Simulation summary

Formula  Space group  Case  Method  Remark  Formation energy E_f [eV]
Fr2AgBiCl6  Fm-3m  neutral Fr vacancy, 30-atom cell, from the pure elements  PBEsol  -  4.13
Ga₂PAs  Pmc2₁, No. 26  neutral V_As center (site 1 of 2), relative to the pure elements, supercell of 32 atoms  N12  doubtful: it includes the strain energy of another functional's geometry  3.24